Calculated properties

When Pb3SSe2 (C2/m) is calculated with r2SCAN, the atomic volume is 28.5 Å^3/atom.